DFT results

Calculations on Bi incorporated on the Ge sublattice (next to 2 S and 1 Se) in ordered Sn0.5Ge0.5S0.5Se0.5 (No. 6) (12.5% Bi) with DFT-LDA yield a calculated largest gap near EF of 0.587 eV and a calculated energy gap between occupied and unoccupied states of 0.000 eV.

With GGA-PBEsol, we obtain for the (101) Sn2Rh surface (No. 140) (6.4 Å film) a density of states within about 0.2 eV of the Fermi energy of 0.485 states/eV per atom.

With r2SCAN meta-GGA, we obtain for Sn incorporated on the P sublattice (next to 4 In) in Ga4In3P4As3 (No. 160) (1 in 12) (remark: doubtful: the moment doesn't fit the electron count, so bands are partly filled on this k-mesh) a net spin magnetization integrated over the cell of 0.556 Bohr magnetons and a largest on-site spin moment of 0.092 Bohr magnetons.

With GGA-PBEsol, we obtain for ordered YSi1.5Ge1.5 (No. 12) a calculated E_gap of 0.00 eV.

With HSE06 hybrid DFT, we obtain for the (010) SnPb2MgSe4 surface (No. 12) (4.2 Å film) a calculated E_gap of 2.44 eV.

Calculations on the neutral Si vacancy in Al3SrSi (No. 107) (45-atom cell) with r2SCAN meta-GGA yield an average outward displacement of the defect's nearest neighbors of -0.198 angstrom and a maximum host-atom displacement of 0.240 angstrom.

With HSE06 hybrid DFT, we obtain for the neutral Zn vacancy (site 2 of 8) in ordered Mg0.1Cd0.1Zn0.8Te (No. 1) (40-atom cell) (remark: doubtful: the moment doesn't fit the electron count, so bands are partly filled on this k-mesh) a calculated largest gap near EF of 1.711 eV, a calculated energy gap between occupied and unoccupied states of 0.000 eV, a net spin magnetization integrated over the cell of 1 Bohr magnetons and a largest on-site spin moment of 0.216 Bohr magnetons.

With DFT-LDA, we obtain for the (100) surface of YTi2Ga2 (I4/mmm) (4.0 Å film) a density of states within about 0.2 eV of the Fermi energy of 1.323 states/eV per atom, an electron spin polarization in an energy window around EF of 17.09 % and a largest on-site spin moment of 1.011 Bohr magnetons.

With r2SCAN+rVV10, we obtain for LaNiCuSi2 (P4/nmm) a volume of 16.4 Å3/atom.

Calculations on ordered In0.625Ga0.375As0.5Sb0.5 (No. 1) with GGA-PBEsol yield a calculated energy gap between occupied and unoccupied states of 0.000 eV.

With r2SCAN meta-GGA, we obtain for a neutral Sc vacancy in Mg2ScSn (P4/mmm) (32-atom cell, from the pure elements) an E_f of 1.63 eV.

With HSE06 hybrid DFT, we obtain for Au incorporated on the Cu sublattice (next to 8 Al and 4 Pt) in Al3Cu2Pt3 (No. 99) (1 in 8) a ΔE_sub of -0.37 eV.

Calculations on the (101) surface of Mg5Ni (P4/mmm) (9.0 Å film) with HSE06 hybrid DFT (remark: doubtful: it includes the strain energy of another functional's geometry) yield a surface energy γ of 0.85 J/m^2.

Calculations on Al incorporated on the In sublattice in Sn3InAu4Sr2 (No. 115) (1 in 4) with GGA-PBEsol yield a density of states within about 0.4 eV of the Fermi energy of 0.391 states/eV per atom.

Calculations on As incorporated on the Si sublattice (site 3 of 3) in 5H-AlCaSi (1 in 20) with r2SCAN meta-GGA (remark: doubtful) yield a ΔE_sub of -0.61 eV.

Calculations on the (11-20) Sr2SbBr surface (No. 166) (7.1 Å film) with BEEF-vdW yield an IP of 3.72 eV.